Computed values

compound	case	theory	remark	result
the reaction CH2CHCH* → CH2CCH* + H* on Cu(111)	-	harmonic transition-state theory on optB88-vdW//rev-vdW-DF2	the same calculation in rev-vdW-DF2 missed its lab check on barriers	log10 k_fwd (s⁻¹) at 200 °C 1.4; log10 k_fwd (s⁻¹) at 300 °C 3.5; log10 k_fwd (s⁻¹) at 400 °C 5.0; log10(k_rev/s⁻¹) at 300 °C, per site at unit coverages 5.4
4H-silicon carbide	substitutional Cl impurity at the C site (ClC), lowest-energy configuration for each charge state	r2SCAN	not checked against measurements	relaxation volume at charge +3, Fermi level at the top of the valence band 10.5 Å^3; relaxation volume ΔV_rel of the +3 charge state, Fermi energy at the conduction band edge 11.6 Å^3; ∂E^f/∂ε_biax, (001) plane, tensile ε > 0, q = +3, E_F = VBM -389 meV/%; strain derivative of the defect formation energy under uniaxial tension along [100], charge state +3, Fermi level at the VBM -156 meV/%
Hf(OMe)4 adsorbed on bare Mo(110)	associative (non-dissociative) adsorption at 0.89 nm⁻²	r²SCAN+rVV10	this method missed its lab check; counts from the monomer, though the vapour can be largely dimers	energy of adsorption, negative when adsorption is favorable -3.31 eV
Gd–Ti co-doped polar o-phase Hf0.5Zr0.5O2 (Pca2_1) with Gd on 12.5% and Ti on 6.25% of cation sites, compensated by vacancies on 3.12% of O sites	fully relaxed, single Hf13Zr13Gd4Ti2O62 SQS	LDA	the polar phase is strongly distorted	mean strain-clamped static permittivity, electronic plus ionic 24.9; κ along the long axis a (static, fixed strain) 21.5; ε_b at fixed strain (static) 25.9; low-frequency dielectric constant along [001], the polar axis, at constant strain 27.3